crystal & space group & theory & remark & magnetic moment per atom [Bohr magnetons per atom] \\
\hline
CoO4Re & Cmmm, orthorhombic & r2SCAN+U & - & 0.00 \\
BaF7TiV & Cc, monoclinic & DFT (r2SCAN) & - & 0.00 \\
Mn4Ni3Sb4 & P-43m, cubic & DFT (r2SCAN) & - & 1.49 \\
Cl2Mn2O & Fddd, orthorhombic & r2SCAN+U+rVV10 & - & 0.00 \\
Er2Rh3Zn & P-3m1, trigonal & DFT-PBEsol & 4f moments left out & 0.00 \\
I2La2Ru & R-3m, rhombohedral & r2SCAN+rVV10 & - & 0.00 \\
F6ScTl3 & C2/c, monoclinic & DFT (r2SCAN) & - & 0.00 \\
F6NiPo & R-3, rhombohedral & r2SCAN+U & - & 0.00 \\